Within DFT (PBE), Mg2HfSiO6 (R3) (uniaxial strain ∥ [0001]: +2.4%, transverse dimensions constant) is found to have a mean distance to the nearest neighbour of 1.906 Å, a shortest distance from O to its first shell of neighbours of 1.793 Å and a longest distance from O to its first shell of neighbours of 2.195 Å. Within rev-vdW-DF2, a free-standing 2D crystal of GeSb2Se4 (biaxial strain ε∥ = +0.8%) is found to have a mean distance to the nearest neighbour of 2.791 Å, a height between the outermost atoms of 10.45 Å, a shortest distance from Se to its first shell of neighbours of 2.648 Å and a longest distance from Se to its first shell of neighbours of 3.004 Å. Tl3AsSe3 (R3m) (+0.75% shear strain between [1-100] and [11-20]) was studied in DFT (PBEsol), where its mean distance to the nearest neighbour equals 2.718 Å, its shortest distance from As to its first shell of neighbours equals 2.415 Å and its longest distance from As to its first shell of neighbours equals 2.416 Å. Within DFT (PBEsol), CdZnGe2O6 (R3) (on the lattice of CdZnSn2O6) is found to have a mean distance to the nearest neighbour of 1.985 Å and a mean distance from the Ge site to its 6 nearest neighbours of 1.995 Å. Ca2ZnN2 (I4/mmm) (uniaxial strain ∥ [110]: +2.4%, transverse dimensions constant) was studied in DFT (PBE), where its mean distance to the nearest neighbour equals 2.061 Å, its shortest distance from Ca to its first shell of neighbours equals 2.390 Å and its longest distance from Ca to its first shell of neighbours equals 2.612 Å. 21R-SiC (R3m) (uniaxial strain ∥ [1-100]: -3%, transverse dimensions constant) was studied in DFT (PBEsol), where its mean distance to the nearest neighbour equals 1.855 Å, its shortest distance from Si to its first shell of neighbours equals 1.854 Å and its longest distance from Si to its first shell of neighbours equals 1.885 Å. Within PBE+D3(BJ), SiSe2 (Ibam) (cell parameters taken from SiS2) is found to have a mean distance to the nearest neighbour of 2.279 Å and a mean distance from the Se site to its 2 nearest neighbours of 2.279 Å. A sheet of AgGaSSe (on the lattice of InGaSSe) was studied in DFT (PBEsol), where its mean distance to the nearest neighbour equals 2.385 Å, its height between the outermost atoms equals 4.357 Å and its mean distance from the Ag site to its 4 nearest neighbours equals 2.346 Å. Within r2SCAN meta-GGA, LuAlO3 (Imma) (under +3% shear between [100] and [010]) is found to have a mean distance to the nearest neighbour of 1.942 Å, a shortest distance from O to its first shell of neighbours of 1.868 Å and a longest distance from O to its first shell of neighbours of 1.919 Å. Co2AgPd (P-6m2) (+1.6% uniaxial strain along [1-100], other dimensions held) was studied in DFT (PBE), where its mean distance to the nearest neighbour equals 2.662 Å, its shortest distance from Pd to its first shell of neighbours equals 2.629 Å and its longest distance from Pd to its first shell of neighbours equals 2.733 Å. Within DFT (PBEsol), a sheet of In2GaSe4 (+1.5% biaxial strain in its plane) is found to have a mean distance to the nearest neighbour of 2.576 Å, a height between the outermost atoms of 10.03 Å, a shortest distance from Ga to its first shell of neighbours of 2.437 Å and a longest distance from Ga to its first shell of neighbours of 2.537 Å. TaRu3 (Pm-3m) (uniaxial strain ∥ [110]: +1.5%, transverse dimensions constant) was studied in r2SCAN meta-GGA, where its mean distance to the nearest neighbour equals 2.742 Å, its shortest distance from Ru to its first shell of neighbours equals 2.742 Å and its longest distance from Ru to its first shell of neighbours equals 2.783 Å. Within DFT (PBE), LiAgSiO3 (Pm) (cell parameters taken from LiAgCO3) is found to have a mean distance to the nearest neighbour of 1.745 Å and a mean distance from the Si site to its 3 nearest neighbours of 1.626 Å. Li2CdSiSe4 (I-4) ((001) plane strained biaxially by +2.4%, remaining dimensions unchanged) was studied in DFT (PBEsol), where its mean distance to the nearest neighbour equals 2.425 Å, its shortest distance from Se to its first shell of neighbours equals 2.299 Å and its longest distance from Se to its first shell of neighbours equals 2.689 Å. TaWN2 (Pmm2) ((010) plane strained biaxially by +3%, remaining dimensions unchanged) was studied in DFT (PBE), where its mean distance to the nearest neighbour equals 2.255 Å, its shortest distance from Ta to its first shell of neighbours equals 2.260 Å and its longest distance from Ta to its first shell of neighbours equals 2.284 Å. Within DFT (PBEsol), LiAuCuTl (F-43m) (on the lattice of LiAuCuAl) is found to have a mean distance to the nearest neighbour of 2.607 Å and a mean distance from the Tl site to its 8 nearest neighbours of 2.607 Å.